Simulation summary

Within harmonic transition-state theory on RPBE//rev-vdW-DF2, the reaction Hdmap* → dmap* + H* on Ni(111) (Hdmap: 1-dimethylamino-2-propanol, dmap: 1-dimethylamino-2-propoxide) (remark: the reactant is unbound in this method, so this means little) is found to have a lg(k$_{fwd}$/s⁻¹) at 200 °C of 4.7, a lg(k$_{fwd}$/s⁻¹) at 300 °C of 6.0 and a lg(k$_{fwd}$/s⁻¹) at 400 °C of 6.9.

RhCl(CO)* dissociation into RhCl* and CO* on Rh(111) was studied in harmonic transition-state theory on RPBE//rev-vdW-DF2 (remark: an earlier saddle may be higher), where its lg(k$_{fwd}$/s⁻¹) at 200 °C equals 6.1, its lg(k$_{fwd}$/s⁻¹) at 300 °C equals 7.2, its lg(k$_{fwd}$/s⁻¹) at 400 °C equals 8.0 and its log10 k$_{b}$ (s⁻¹ per site, unit coverages) at 300 °C equals 11.7.

Within harmonic transition-state theory on rev-vdW-DF2, the surface dissociation step Ti(NH$_{3}$)I$_{4}$* + * → Ti(NH$_{2}$)I$_{4}$* + H* on N/Ti-terminated TiN(100) (remark: this method missed its lab check on barriers) is found to have a lg(k$_{fwd}$/s⁻¹) at 200 °C of -3.0, a lg(k$_{fwd}$/s⁻¹) at 300 °C of -0.4, a lg(k$_{fwd}$/s⁻¹) at 400 °C of 1.5 and a log10 k$_{b}$ (s⁻¹ per site, unit coverages) at 300 °C of 5.6.

Within harmonic transition-state theory on r2SCAN+rVV10//rev-vdW-DF2, the surface dissociation step CCCHCC* + * → CCCCC* + H* on Al/Co-terminated CoAl(110) (remark: the same calculation in rev-vdW-DF2 missed its lab check on barriers; the slab's lower magnetic state isn't used) is found to have a lg(k$_{fwd}$/s⁻¹) at 200 °C of -3.5, a lg(k$_{fwd}$/s⁻¹) at 300 °C of -0.6, a lg(k$_{fwd}$/s⁻¹) at 400 °C of 1.5 and a log10 k$_{b}$ (s⁻¹ per site, unit coverages) at 300 °C of 4.4.

N(CH$_{3}$)$_{2}$ transfer from adsorbed AlH$_{2}$(N(CH$_{3}$)$_{2}$) to the Al-terminated Al$_{3}$Ta(110) surface (leaving adsorbed AlH$_{2}$) was studied in harmonic transition-state theory on RPBE//rev-vdW-DF2, where its lg(k$_{fwd}$/s⁻¹) at 200 °C equals 3.7, its lg(k$_{fwd}$/s⁻¹) at 300 °C equals 5.4, its lg(k$_{fwd}$/s⁻¹) at 400 °C equals 6.6, its log10 k$_{b}$ (s⁻¹ per site, unit coverages) at 300 °C equals 8.9 and its base-10 logarithm of the reactive sticking coefficient at 300 °C equals -0.2.

the reaction CH3OH* → CH3O* + H* on Ir(211) was studied in harmonic transition-state theory on optB88-vdW//rev-vdW-DF2 (remark: the same calculation in rev-vdW-DF2 missed its lab check on barriers), where its lg(k$_{fwd}$/s⁻¹) at 200 °C equals 8.3, its lg(k$_{fwd}$/s⁻¹) at 300 °C equals 9.1, its lg(k$_{fwd}$/s⁻¹) at 400 °C equals 9.6, its log10 k$_{b}$ (s⁻¹ per site, unit coverages) at 300 °C equals 2.1 and its base-10 logarithm of the reactive sticking coefficient at 300 °C equals -0.1.

Within harmonic transition-state theory on r2SCAN+rVV10//rev-vdW-DF2, the formation of CH$_{3}$C(CH$_{2}$)(CH$_{3}$)NH$_{2}$* and H* from (CH$_{3}$)$_{3}$CNH$_{2}$* on the Mo/N-terminated β-Mo$_{2}$N(001) slab (remark: the same calculation in rev-vdW-DF2 missed its lab check on barriers) is found to have a lg(k$_{fwd}$/s⁻¹) at 200 °C of 6.3, a lg(k$_{fwd}$/s⁻¹) at 300 °C of 7.3, a lg(k$_{fwd}$/s⁻¹) at 400 °C of 8.0, a log10 k$_{b}$ (s⁻¹ per site, unit coverages) at 300 °C of 4.6 and a base-10 logarithm of the reactive sticking coefficient at 300 °C of 0.0.

CH$_{3}$CH$_{2}$CH$_{2}$(ads) → CH$_{3}$CH$_{2}$CH(ads) + H(ads) on hexagonal MoSi$_{2}$(10$\bar{1}$1) (Si termination) was studied in harmonic transition-state theory on r2SCAN+rVV10//rev-vdW-DF2 (remark: the same calculation in rev-vdW-DF2 missed its lab check on barriers), where its lg(k$_{fwd}$/s⁻¹) at 200 °C equals 5.3, its lg(k$_{fwd}$/s⁻¹) at 300 °C equals 6.5, its lg(k$_{fwd}$/s⁻¹) at 400 °C equals 7.4 and its log10 k$_{b}$ (s⁻¹ per site, unit coverages) at 300 °C equals 4.5.

the reaction MoCp(CO)* → Mo(Cp)* + CO* on Mo(321) was studied in harmonic transition-state theory on rev-vdW-DF2 (remark: this method missed its lab check on barriers; the barrier may be far too high, as the path may not begin at the reactant's lowest pose), where its lg(k$_{fwd}$/s⁻¹) at 200 °C equals 6.1, its lg(k$_{fwd}$/s⁻¹) at 300 °C equals 7.2, its lg(k$_{fwd}$/s⁻¹) at 400 °C equals 8.0 and its log10 k$_{b}$ (s⁻¹ per site, unit coverages) at 300 °C equals 10.2.

F loss from Ta(NH$_{2}$)F* to give Ta(NH$_{2}$)* and F* on the N-terminated (10$\bar{1}$1) facet of epsilon-TaN was studied in harmonic transition-state theory on r2SCAN+rVV10//rev-vdW-DF2 (remark: the same calculation in rev-vdW-DF2 missed its lab check on barriers), where its lg(k$_{fwd}$/s⁻¹) at 200 °C equals -0.4, its lg(k$_{fwd}$/s⁻¹) at 300 °C equals 1.8, its lg(k$_{fwd}$/s⁻¹) at 400 °C equals 3.4 and its log10 k$_{b}$ (s⁻¹ per site, unit coverages) at 300 °C equals 5.6.

Within harmonic transition-state theory on rev-vdW-DF2, the reaction SiH2N(CH3)2* → SiHN(CH3)2* + H* on Si-terminated C49-TiSi2(021) (axes a < c < b) (remark: this method missed its lab check on barriers) is found to have a lg(k$_{fwd}$/s⁻¹) at 200 °C of 10.0, a lg(k$_{fwd}$/s⁻¹) at 300 °C of 10.6, a lg(k$_{fwd}$/s⁻¹) at 400 °C of 11.0 and a log10 k$_{b}$ (s⁻¹ per site, unit coverages) at 300 °C of 7.0.

Within harmonic transition-state theory on r2SCAN+rVV10//rev-vdW-DF2, the reaction Cu(acac)2* → Cu(acac)* + acac* on Al-terminated θ-CuAl2(001) precovered with 2.7 C2H5 per nm² (1.83 nm² cell, acac: acetylacetonate) (remark: the same calculation in rev-vdW-DF2 missed its lab check on clean surfaces' barriers; the surface itself rearranges; a bond is so stretched that an adsorbate may be little more than its pieces; it may split as it lands; the saddle has no imaginary mode on a rigid slab; may be too fast, as any rise to the separated fragments isn't counted) is found to have a lg(k$_{fwd}$/s⁻¹) at 200 °C of 6.6, a lg(k$_{fwd}$/s⁻¹) at 300 °C of 7.6 and a lg(k$_{fwd}$/s⁻¹) at 400 °C of 8.3.

CH$_{2}$CH_ads → CH$_{2}$C_ads + H_ads on aluminum-terminated Al$_{3}$Ti(110) was studied in harmonic transition-state theory on r2SCAN+rVV10//rev-vdW-DF2 (remark: the same calculation in rev-vdW-DF2 missed its lab check on barriers), where its lg(k$_{fwd}$/s⁻¹) at 200 °C equals 9.3, its lg(k$_{fwd}$/s⁻¹) at 300 °C equals 10.0, its lg(k$_{fwd}$/s⁻¹) at 400 °C equals 10.5 and its log10 k$_{b}$ (s⁻¹ per site, unit coverages) at 300 °C equals 9.8.

the reaction Ni(dmap)2* → Ni(CH3N(CH2)CH2CH(CH3)O)(dmap)* + H* on Ni-terminated δ-Ni2Si(100) (axes b < a < c) (dmap: 1-dimethylamino-2-propoxide) was studied in harmonic transition-state theory on r2SCAN+rVV10//rev-vdW-DF2 (remark: the same calculation in rev-vdW-DF2 missed its lab check on barriers), where its lg(k$_{fwd}$/s⁻¹) at 200 °C equals 1.4, its lg(k$_{fwd}$/s⁻¹) at 300 °C equals 3.4, its lg(k$_{fwd}$/s⁻¹) at 400 °C equals 4.8, its log10 k$_{b}$ (s⁻¹ per site, unit coverages) at 300 °C equals -2.1 and its base-10 logarithm of the reactive sticking coefficient at 300 °C equals 0.0.

Within harmonic transition-state theory on rev-vdW-DF2, the reaction Ru(C6H6)(chd)* → Ru(C6H6)* + chd* on Ru(0001) precovered with 1.3 chd per nm² (1.59 nm² cell, chd: 1,3-cyclohexadiene) (remark: this method missed its lab check on clean surfaces' barriers; the search may have missed a lower arrangement of the layer; only an estimate, as no saddle converged; may be too fast, as any rise to the separated fragments isn't counted) is found to have a lg(k$_{fwd}$/s⁻¹) at 200 °C of -22.1, a lg(k$_{fwd}$/s⁻¹) at 300 °C of -15.8, a lg(k$_{fwd}$/s⁻¹) at 400 °C of -11.3 and a log10 of the unblocked reaction probability per gas-surface encounter at 300 °C (no blocking by the layer) of -22.6.

Within harmonic transition-state theory on optB88-vdW//rev-vdW-DF2, the reaction Al(Me-amd)(CH3)2* → Al(CH3)2* + Me-amd* on Cu(111) (Me-amd: N,N'-dimethylacetamidinate) (remark: the same calculation in rev-vdW-DF2 missed its lab check on barriers) is found to have a lg(k$_{fwd}$/s⁻¹) at 200 °C of 8.7, a lg(k$_{fwd}$/s⁻¹) at 300 °C of 9.7, a lg(k$_{fwd}$/s⁻¹) at 400 °C of 10.4, a log10 k$_{b}$ (s⁻¹ per site, unit coverages) at 300 °C of 12.2 and a base-10 logarithm of the reactive sticking coefficient at 300 °C of -1.9.